Computed values

[DFT-PBEsol] tetragonal Si3Ge2Sn in I-4m2, under 3 GPa (remark: doubtful: the gap is so narrow that the bands may be crossed or inverted): calculated smallest direct gap = 0.072 eV